Calculated properties

- FePt3 [I4/mmm, #139], (001) biaxial strain, ε = +0.75%: PBEsol+DMFT calculated Eg 0.00 eV
- FeV5 [Cmmm, #65]: HSE06 volume 12.4 Å³ per atom
- RbKSrCr2O8 [R3m], +4.5% biaxial strain in the (0001) plane, other dimensions held: PBEsol energy difference ΔE with respect to the unstrained lattice 15.19 meV/atom, average in-plane normal stress (+ tensile, − compressive) 3.152 GPa
- C6H10Se6 [C2, #5], at a pressure of 6 GPa: r2SCAN+D3(BJ) unit-cell parameter a 14.03 Å, b-axis lattice constant 5.074 Å, c 7.501 Å, theoretical density 3.722 g/cm3, average nearest-neighbor distance 1.331 Å, mean distance between the Se site and its first-shell neighbors 1.780 Å